Formula & Symmetry & Case & Theory & Remark & Result \\
\hline
RuLiN & P6$_3$mc & - & DFT (PBEsol) & - & hole mass (harmonic mean over directions) 0.533 m_e; shear modulus (Hill average) 34.66 GPa; Young's modulus (Hill average) 93.84 GPa; elastic constant C11 280.2 GPa; elastic constant C12 211.2 GPa \\
omega-phase Ti & - & - & rev-vdW-DF2 & without LO-TO splitting & top optical phonon 214 cm-1 \\
CoBr2 & - & sheet & PET-OMat-S (machine-learned potential) & not the ground state; doubtful; without LO-TO splitting & top optical phonon 227 cm-1 \\
CdMgZn2Te4 & Pmm2 & +4.5% uniaxial strain along [010] & GLLB-SC & - & theoretical smallest direct gap 1.738 eV \\